Within B3LYP-D4/C-PCM with 12 explicit outer waters, [FeCl2(OH)(H2O)]⁻(aq) (tetrahedral, quintet) is found to have a mean length of the Fe–Cl bonds of 2.362 angstrom, a mean Fe–O(hydroxo) distance of 1.943 angstrom, an average iron–water bond length of 2.089 angstrom, a number of hydrogen bonds donated to outer-sphere water molecules of 3 and a hydrogen-bond number N_HB (donor: outer waters, acceptor: solute) of 5. Within B3LYP-D4/C-PCM with 12 explicit outer waters, the uncharged aqueous species [FeCl3(H2O)3] (octahedral, sextet) is found to have a mean length of the Fe–Cl bonds of 2.349 angstrom, an average iron–water bond length of 2.129 angstrom, a number of hydrogen bonds donated to outer-sphere water molecules of 5 and a hydrogen-bond number N_HB (donor: outer waters, acceptor: solute) of 2.